Computed values

At the r2SCAN meta-GGA level, the (100) surface of Fe11Si5 [Pm-3m] (ending in 4 Fe over FeSi3 and, on the other side, ending in Fe2Si2 over 4 Fe) shows a mean surface energy of 2.20 J/m² and a mean tensile surface stress averaged over directions of 3.0 N/m. At the r2SCAN meta-GGA level, the (11-1) surface plane of Ga3AlN4 [Cm] (Ga2N2 termination above GaAlN2 and, on the other side, GaAlN2 termination above Ga2N2) shows a mean surface energy of 1.99 J/m², a filled surface states above valence top of 0.15 eV, an empty surface states below conduction bottom of 0.37 eV and a mean tensile surface stress averaged over directions of -1.5 N/m. According to r2SCAN meta-GGA, the (100) surface plane of La2Mg4RhIr [Amm2] (Mg termination above LaIr and, on the other side, Mg termination above LaRh) has a mean surface energy of 0.90 J/m² and a mean tensile surface stress averaged over directions of 1.2 N/m. According to r²SCAN+rVV10, the (210) surface plane of In3AlSb4 [P-43m] (Sb termination above 2 In and, on the other side, Sb termination above InAl) has a mean surface energy of 0.73 J/m² and a mean tensile surface stress averaged over directions of 1.0 N/m. At the r2SCAN meta-GGA level, the (111) surface plane of BaPdSi [P2_13] (Ba termination above Pd and, on the other side, Si termination above 3 Pd) shows a mean surface energy of 1.01 J/m² and a mean tensile surface stress averaged over directions of 0.4 N/m. According to r2SCAN meta-GGA, the (100) surface plane of Sr4AgZn3 [Pmm2] (Sr2AgZn termination above Sr2Zn2 and, on the other side, Sr2Zn2 termination above Sr2AgZn) has a mean surface energy of 0.60 J/m² and a mean tensile surface stress averaged over directions of 0.3 N/m. According to r2SCAN meta-GGA, the (100) surface plane of Pb4ZrTi3O12 (PZT 25/75) [I4mm] (ZrTi3O8 termination above Pb4O4 and, on the other side, Pb4O4 termination above ZrTi3O8) has a mean surface energy of 0.85 J/m² and a mean tensile surface stress averaged over directions of 1.6 N/m. According to r2SCAN meta-GGA, the (101) surface of Sr2YRh4Sn3 [P-4m2] (ending in half a plane of Sr over Sr and RhSn and, on the other side, ending in half a plane of Sr over YRh) has a mean surface energy of 1.08 J/m² and a mean tensile surface stress averaged over directions of 1.1 N/m. According to r2SCAN meta-GGA, the (110) surface plane of Nb5Si3 (pentaniobium trisilicide) [I4/mcm] (2 Nb termination above Si and, on the other side, Nb2Si2 termination above 2 Nb) has a mean surface energy of 2.62 J/m² and a mean tensile surface stress averaged over directions of 2.8 N/m. At the r²SCAN+rVV10 level, the (0001) surface of TiMo2Se4S2 [P3m1] (ending in Se over Mo, Se and S) shows a mean surface energy of 0.20 J/m², a cleavage energy of 25.0 meV/Å² and a mean tensile surface stress averaged over directions of 0.1 N/m. At the r2SCAN meta-GGA level, the (001) surface of Y5Zn4Al [P4/mmm] (ending in Y over Zn, Y, Zn, Y, Zn, Y and Al and, on the other side, ending in Zn over Y and Al) shows a mean surface energy of 1.37 J/m² and a mean tensile surface stress averaged over directions of 0.9 N/m. At the r²SCAN+rVV10 level, the (101) surface plane of CuAu-ordered copper indium diselenide (CuIn termination above Se and, on the other side, Se termination above Se and CuIn) shows a mean surface energy of 0.68 J/m² and a mean tensile surface stress averaged over directions of 0.6 N/m.